DFT results

1. Na2ZnO2 (space group P2_1/c, #14), (1 1 1) facet: DFT-r2SCAN specific surface energy 0.73 J/m²
2. Ir32In15SiB32 (space group C2/m, #12), (1 1 0) facet: DFT-r2SCAN specific surface energy 1.20 J/m²
3. MgZn2As2 (space group P-3m1, #164), (0001) facet: r2SCAN+rVV10 specific surface energy 0.71 J/m²
4. CsCl-type SrTe, (3 2 1) facet: r2SCAN+rVV10 specific surface energy 0.48 J/m²